DFT results

r2SCAN + SOC predicts that Y2Si2O7 (P21/m) has a spin splitting of the valence band of 0.00 meV, a valence-band spin-splitting coefficient α of 0.00 eV Å, a conduction-band spin splitting Δ_c of 0.00 meV and a k-linear conduction-band spin-splitting coefficient of 0.00 eV Å.

r2SCAN + SOC predicts that orthorhombic TlSrI₃ (Cmcm) has a spin splitting of the valence band of 0.00 meV, a valence-band spin-splitting coefficient α of 0.00 eV Å, a conduction-band spin splitting Δ_c of 0.00 meV and a k-linear conduction-band spin-splitting coefficient of 0.00 eV Å.

r2SCAN + SOC gives monoclinic C₁₂H₁₄CdN₄O₇S (Cc) a spin splitting of the valence band of 0.00 meV and a conduction-band spin splitting Δ_c of 0.00 meV.

r2SCAN + SOC gives alpha-cristobalite SiO2 (P41212) a spin splitting of the valence band of 0.00 meV and a conduction-band spin splitting Δ_c of 0.00 meV.

r2SCAN + SOC predicts that tetragonal AuScTe₂ (P-42₁m) has a spin splitting of the valence band of 34 meV, a valence-band spin-splitting coefficient α of 0.91 eV Å and a conduction-band spin splitting Δ_c of 10 meV.

r2SCAN + SOC predicts that trigonal Cs₃K(SeO₃)₂ (P-3m1) has a spin splitting of the valence band of 0.00 meV, a valence-band spin-splitting coefficient α of 0.00 eV Å, a conduction-band spin splitting Δ_c of 0.00 meV and a k-linear conduction-band spin-splitting coefficient of 0.00 eV Å.

r2SCAN + SOC predicts that monoclinic BaTa₂N₄ (Cc) has a spin splitting of the valence band of 4 meV, a valence-band spin-splitting coefficient α of 0.09 eV Å and a conduction-band spin splitting Δ_c of 130 meV.

r2SCAN + SOC gives monoclinic BaYAuSe₃ (P2₁/m) a spin splitting of the valence band of 0.00 meV, a valence-band spin-splitting coefficient α of 0.00 eV Å, a conduction-band spin splitting Δ_c of 0.00 meV and a k-linear conduction-band spin-splitting coefficient of 0.00 eV Å.

r2SCAN + SOC predicts that RbAg2BrCl2 (P21/m) has a spin splitting of the valence band of 0.00 meV, a valence-band spin-splitting coefficient α of 0.00 eV Å, a conduction-band spin splitting Δ_c of 0.00 meV and a k-linear conduction-band spin-splitting coefficient of 0.00 eV Å.

r2SCAN + SOC predicts that LaMoN3 (R3c) has a spin splitting of the valence band of 0.00 meV and a conduction-band spin splitting Δ_c of 100 meV.

r2SCAN + SOC predicts that SrCaF4 (P4/mmm) has a spin splitting of the valence band of 0.00 meV, a valence-band spin-splitting coefficient α of 0.00 eV Å, a conduction-band spin splitting Δ_c of 0.00 meV and a k-linear conduction-band spin-splitting coefficient of 0.00 eV Å.

r2SCAN + SOC gives orthorhombic Ba₂ZnP₂ (Ibam) a spin splitting of the valence band of 0.00 meV, a valence-band spin-splitting coefficient α of 0.00 eV Å, a conduction-band spin splitting Δ_c of 0.00 meV and a k-linear conduction-band spin-splitting coefficient of 0.00 eV Å.